DFT results

| Compound | Space group | Theory | Result |
|---|---|---|---|
| RhIr<sub>4</sub>CuIn<sub>2</sub>B<sub>2</sub> | P4/mbm | r2SCAN, with faces that a learned potential relaxed and DFT didn't | formation energy of a 5 nm nanoparticle from MLIP-relaxed slabs (no DFT relaxation) 0.009 eV per atom |
| 10^18.35 cm⁻³ Ta-doped WS<sub>2</sub> from growth at 700 °C and anion share 0.1 | - | HSE06 defect energies with mass action | log₁₀ of the free-hole density n<sub>h</sub> in cm⁻³ 17.21; log10 dopant solubility [cm^-3] 20.43; dopant supersaturation -0.921 eV |
| SmCo₂B₂ | I4/mmm, no. 139 | DFT-r2SCAN | crystal density 7.84 g/cm^3; ΔE vs. competing phases -51 meV per atom; DOS(E<sub>F</sub>) 0.33 per eV per atom |
| MgInZr<sub>4</sub>N<sub>3</sub> | P3m1 | DFT-r2SCAN | net magnetization 0.04 Bohr magnetons per atom |